DFT results

## La2Ag2Sn3 [No. 11]
r2SCAN results
DOS within ~0.4 eV of E_F: 0.305 states/eV per atom

## TaNb3Co2Si4 [No. 5]
PET-OMat-S (machine-learned potential) results
bulk modulus: 205 GPa

## Ti5Ir6Zn [Immm], (001) surface, 12.3 Å film
LDA results
electron work function: 4.27 eV

## W2MnB2 [No. 127]
r2SCAN+rVV10 results
remark: not the ground state
DOS within ~0.4 eV of E_F: 0.335 states/eV per atom
DOS spin polarization near E_F: -7.46 %
highest spin magnetic moment among all atomic sites: 2.582 Bohr magnetons

## ZrVO4 [No. 13], neutral zirconium-site vacancy, simulation box of 24 atoms
vdW-DF-cx results
calculated largest energy gap near the Fermi level: 2.086 eV
calculated HOMO-LUMO energy gap ΔE_HL: 2.086 eV

## BaLa2O4 [No. 63], substitutional phosphorus on the oxygen site (next to 2 Ba and 2 La), x_P = 6.25%
HSE06 results
remark: doubtful
calculated largest energy gap near the Fermi level: 1.214 eV

## LaAuZn2Ge [I4mm], (100) surface, 8.5 Å film
r2SCAN+SOC results
surface energy: 1.19 J m⁻²

## PdAu3Al(001) surface [No. 12], 18.4 Å thick film
PBEsol results
surface energy: 1.42 J m⁻²

## AgCu4In [No. 216], neutral silver-site vacancy, relative to the pure elements, supercell of 24 atoms
MACE-MPA-0 (machine-learned potential) results
formation enthalpy: 0.78 eV

## SrAg3Ga9 [No. 2], neutral gallium-site vacancy (10-fold site), simulation box of 26 atoms
HSE06 results
DOS within ~0.4 eV of E_F: 0.275 states/eV per atom

## AgCd2GaSe4 [No. 121], substitutional germanium on the gallium site, sublattice concentration 1/5
r2SCAN+D3(BJ) results
remark: doubtful: the moment doesn't fit the electron count, so bands are partly filled on this k-mesh
net spin magnetic moment per cell: 0.750 Bohr magnetons
highest spin magnetic moment among all atomic sites: 0.126 Bohr magnetons

## BaSrPt [No. 216], substitutional palladium on the platinum site, sublattice concentration 1/8
PET-OMat-S (machine-learned potential) results
substitutional energy: 0.66 eV

## Bi6MoO12 [No. 148], substitutional phosphorus on the oxygen site (next to 2 Bi), sublattice concentration 1/24
DD-r2SCANH results
net spin magnetic moment per cell: 1 Bohr magnetons
highest spin magnetic moment among all atomic sites: 0.522 Bohr magnetons

## Co4Cu [No. 166]
r2SCAN results
remark: doubtful: it includes the strain energy of another functional's geometry
heat of formation: 0.04 eV per atom

## V7Rh [No. 229], substitutional iron on the rhodium site, sublattice concentration 1/4
TM results
remark: doubtful: it includes the strain energy of another functional's geometry
substitutional energy: 0.70 eV

## ordered Al0.75In0.25O [No. 38]
r2SCAN results
remark: doubtful: the cell and its end members may not have kept one structure
excess enthalpy over a mechanical mixture of I4/mmm InO and I4/mmm AlO: -20.25 meV per atom